Computed values

SOGGA predicts that the Np1 O1 Se1(100) surface (P4/nmm) (film thickness 3.8 Å) (remark: doubtful) has an electronic DOS in a window of about ±0.2 eV centered on the Fermi energy of 2.246 states/eV per atom and a near-EF spin polarization of 100 %.
r2SCAN meta-GGA predicts that Ag1 La1 Pd1 Sn2 (P4/nmm) has a lattice parameter a of 4.599 Å, a unit-cell parameter c of 11.13 Å, a theoretical density of 8.329 g/cm3, an average nearest-neighbor distance of 2.831 Å and a shortest interatomic distance of 2.607 Å.
ωB97X predicts that Mg4Se3O (Pm-3m) has a threshold energy for strong absorption (10 per micrometer) of 8.521 eV, a reflectivity at 589 nm of 9.754 %, an index of refraction at 589 nm of 1.908, an extinction coefficient k at 589 nm of 0.000, an index of refraction at 193 nm of 2.161 and an extinction coefficient k at 193 nm of 0.000.
HISS predicts that the scandium digermanide(100) surface (Cmcm) (film thickness 5.8 Å) (remark: doubtful: it includes the strain energy of another functional's geometry) has a γ_surf of 1.6 J m-2.